With G0W0 with spin-orbit coupling, we obtain for CsSnI2Cl (space group Pnma, #62) a calculated band gap of 1.25 eV.